First-principles data

formula	space group	theory	intensity reflection coefficient at 450 nm [%]	intensity reflection coefficient at 550 nm [%]	intensity reflection coefficient at 633 nm [%]	intensity reflection coefficient at 650 nm [%]
YbNi4Au	F-43m	r2SCAN meta-GGA	60	64	65	66
hexagonal Zr5Rh3	P6_3/mcm, No. 193	r2SCAN meta-GGA	51	56	60	60
tetragonal Pd2AuO4	I4_1/a, No. 88	r2SCAN meta-GGA	36	36	35	35
cubic NbRuIrZn	F-43m, No. 216	r2SCAN meta-GGA	59	55	55	55
tetragonal Ca2Cu4ZnGa3	P-4m2, No. 115	r2SCAN meta-GGA	68	74	72	73
ScNiRhPd	Pmmm	r2SCAN meta-GGA	61	54	50	50
LaIrZn2	Cmcm	r2SCAN meta-GGA	49	51	56	57
Ti4RhIr2	R-3m	r2SCAN meta-GGA	50	47	51	51
rhombohedral Mg4NiPt2	R-3m, No. 166	r2SCAN meta-GGA	60	56	63	66
tetragonal LiNbPt6	P4/mmm, No. 123	r2SCAN meta-GGA	66	62	59	59
hexagonal Ca6CuSb2	P-62m, No. 189	r2SCAN+rVV10	32	24	45	45
Zr3Pd3Zn2Al	Amm2	r2SCAN meta-GGA	53	58	60	60